Simulation summary

Formula & Symmetry & Theory & Result \\
\hline
ordered Ag$_2$Te$_{0.5}$Se$_{0.5}$ & C2/c & DFT (r2SCAN) & ε$_2$^inter(3 eV) 12; ε$_2$^inter(5 eV) 8.2 \\
Mn$_2$Zr$_3$Se$_8$ (manganese zirconium selenide) & C2/m & r2SCAN+rVV10 shifted to the HSE06 gap & theoretical onset–gap separation (E$_{onset}$ − E$_{gap}$) 0.18 eV; lowest photon energy with direct absorption coefficient α$_{dir}$ ≥ 10 μm⁻¹ 1.84 eV; direct contribution to the absorption coefficient at 589 nm 19 per μm; maximum theoretical PV efficiency for a 0.5-micrometer-thick absorber (direct absorption only) 27.6 % \\
La-Ag-Ga compound La$_3$Ag$_4$Ga$_2$ & C2/m & DFT (r2SCAN) & ε$_1$ at 633 nm -7.9; imaginary relative permittivity (2nk) at 633 nm 14 \\
Y-Mg-Au-Ga compound YMg$_2$Au$_2$Ga$_2$ & R$\bar{3}$m & DFT (r2SCAN) & shear modulus G 35.7 GPa; elastic modulus (E) 93.1 GPa; Poisson ratio (ν) 0.31; D$_{calc}$ 7.99 g/cc; bulk modulus (K) 72.6 GPa; elastic anisotropy (universal index) 1.1 \\